Compound & Symmetry & Case & experiment & Method & Remark & Result \\
\hline
SrLa$_2$Hg$_3$ & P4/mmm & - & - & vdW-DF2 & - & electronic DOS in a window of about ±0.2 eV centered on the Fermi energy 0.994 states/eV per atom \\
HfTiSe$_2$Te$_2$ & Pm & lattice parameters set to HfZrSe$_2$Te$_2$ values & - & optB88-vdW & - & electronic DOS in a window of about ±0.2 eV centered on the Fermi energy 0.341 states/eV per atom \\
Ti2W3C2N3 & P3m1 & - & - & HSE06 hybrid DFT & - & electronic DOS in a window of about ±0.2 eV centered on the Fermi energy 0.207 states/eV per atom; spin polarisation in the vicinity of the Fermi level -69.39 %; largest single-site spin moment (m$_{max}$) 0.513 Bohr magnetons \\
ZrNb2CN2 & I4/mmm & - & - & r2SCAN meta-GGA & - & electronic DOS in a window of about ±0.2 eV centered on the Fermi energy 0.382 states/eV per atom; directionally averaged bare plasma frequency 7.113 eV; intraband plasma frequency ω$_p$ (E ∥ ab) 8.257 eV; intraband plasma frequency ω$_p$ (E ∥ c) 3.929 eV; product of resistivity and electron mean free path, averaged over directions 7.815 10⁻¹⁶ Ω m²; basal-plane resistivity scaling figure of merit (ρ$_{0λ}$) 5.942 10⁻¹⁶ Ω m² \\
Ta$_3$Au & P4/mmm & - & - & HSE06 hybrid DFT & - & electronic DOS in a window of about ±0.2 eV centered on the Fermi energy 0.749 states/eV per atom; ⟨v$_F$⟩ 4.201 10⁵ m/s \\
AgAl4 & C2/m & - & - & DFT (PBEsol) & - & electronic DOS in a window of about ±0.2 eV centered on the Fermi energy 0.349 states/eV per atom; directionally averaged bare plasma frequency 9.011 eV; product of resistivity and electron mean free path, averaged over directions 7.665 10⁻¹⁶ Ω m² \\
Sc$_2$Zn$_3$Ge & R-3m & - & - & r²SCAN+SOC & - & electronic DOS in a window of about ±0.2 eV centered on the Fermi energy 0.614 states/eV per atom \\
TiV$_5$C$_3$ & R3 & - & - & r²SCAN+SOC & - & electronic DOS in a window of about ±0.2 eV centered on the Fermi energy 0.678 states/eV per atom \\
Ag$_2$Zn$_3$Al & R-3m & - & - & r2SCAN meta-GGA & - & electronic DOS in a window of about ±0.2 eV centered on the Fermi energy 0.262 states/eV per atom; directionally averaged bare plasma frequency 6.270 eV; intraband plasma frequency ω$_p$ (E ∥ ab) 5.891 eV; intraband plasma frequency ω$_p$ (E ∥ c) 6.966 eV; product of resistivity and electron mean free path, averaged over directions 12.85 10⁻¹⁶ Ω m²; basal-plane resistivity scaling figure of merit (ρ$_{0λ}$) 14.75 10⁻¹⁶ Ω m² \\
TaPtSe$_3$Te & Cm & (100) biaxial strain, ε = -3.6% & - & vdW-DF-cx & doubtful: the average over energy may be far from the value at the Fermi level itself, and can even change the other way & electronic DOS in a window of about ±0.2 eV centered on the Fermi energy 0.581 states/eV per atom \\
InAl$_3$ & Cmmm & - & - & PBEsol+D3(BJ) & - & electronic DOS in a window of about ±0.2 eV centered on the Fermi energy 0.412 states/eV per atom \\
Pd$_4$Si & Cmmm & - & - & r²SCAN+rVV10 & - & electronic DOS in a window of about ±0.2 eV centered on the Fermi energy 0.377 states/eV per atom \\
gallium(II) selenide & P6$_3$/mmc & NiAs-type starting geometry & - & DFT-LDA & - & electronic DOS in a window of about ±0.2 eV centered on the Fermi energy 0.285 states/eV per atom; ⟨v$_F$⟩ 8.092 10⁵ m/s \\
MgPd$_2$Ga & P4/mmm & - & - & BLYP & - & electronic DOS in a window of about ±0.2 eV centered on the Fermi energy 0.446 states/eV per atom; ⟨v$_F$⟩ 6.358 10⁵ m/s \\
manganese germanium nitride & P6$_3$/mmc & lattice parameters set to CoGeN$_2$ values & unstrained MnGeN2 (Pna21): ordered moment = 3.5 μB (for Mn, 298 K) & PBEsol+SOC & - & electronic DOS in a window of about ±0.2 eV centered on the Fermi energy 0.432 states/eV per atom; largest single-site spin moment (m$_{max}$) 2.331 Bohr magnetons; magnitude of the largest atomic orbital magnetic moment 0.012 Bohr magnetons \\
Ba$_2$Cu & I4/mmm & lattice parameters set to Ba$_2$Ag values & - & HSE06 hybrid DFT & - & electronic DOS in a window of about ±0.2 eV centered on the Fermi energy 0.940 states/eV per atom; ⟨v$_F$⟩ 4.141 10⁵ m/s \\
NbAu$_3$ & P4/nmm & - & - & r2SCAN meta-GGA & - & electronic DOS in a window of about ±0.2 eV centered on the Fermi energy 0.698 states/eV per atom \\
rhombohedral bismuth & - & under biaxial strain of +1.6% in the (11-20) plane, other dimensions fixed & - & r²SCAN+D4 & - & electronic DOS in a window of about ±0.2 eV centered on the Fermi energy 0.084 states/eV per atom \\
HfNiAs & P6$_3$/mmc & - & - & HSE12s & - & electronic DOS in a window of about ±0.2 eV centered on the Fermi energy 0.469 states/eV per atom \\
MoSbBi & I4/mmm & under an applied pressure of 2 GPa & - & HSE06+D3(BJ) & doubtful & electronic DOS in a window of about ±0.2 eV centered on the Fermi energy 0.424 states/eV per atom \\
Zr$_3$Ti$_3$Ge$_2$Sb & P-62m & - & - & DFT-LDA & - & electronic DOS in a window of about ±0.2 eV centered on the Fermi energy 0.472 states/eV per atom \\
Co$_2$TaSi$_2$ & I4/mmm & - & - & r2SCAN meta-GGA & - & electronic DOS in a window of about ±0.2 eV centered on the Fermi energy 0.412 states/eV per atom; directionally averaged bare plasma frequency 4.720 eV; intraband plasma frequency ω$_p$ (E ∥ ab) 3.954 eV; intraband plasma frequency ω$_p$ (E ∥ c) 5.963 eV; product of resistivity and electron mean free path, averaged over directions 11.92 10⁻¹⁶ Ω m²; basal-plane resistivity scaling figure of merit (ρ$_{0λ}$) 16.09 10⁻¹⁶ Ω m² \\
D022 niobium trialuminide & - & -1.5% strain applied along the [100] axis & - & DFT-LDA & - & electronic DOS in a window of about ±0.2 eV centered on the Fermi energy 0.155 states/eV per atom; ⟨v$_F$⟩ 3.000 10⁵ m/s; total energy per atom referenced to zero strain 2.448 meV atom⁻¹; uniaxial normal stress (compression negative) -3.382 GPa \\
In$_2$Sc$_2$Zr & I4/mmm & - & - & DFT-LDA & - & electronic DOS in a window of about ±0.2 eV centered on the Fermi energy 1.103 states/eV per atom \\